DFT results

Calculations on tetragonal AuHfPd2 (space group P4/mmm) with MACE-MPA-0 (machine-learned potential) (remark: without LO-TO splitting) yield a highest optical phonon frequency at Γ of 168 cm-1.
Calculations on monoclinic Gd3O12Sc4Y (space group Pm) with PBEsol yield an average volume per atom of 12.2 Å^3/atom.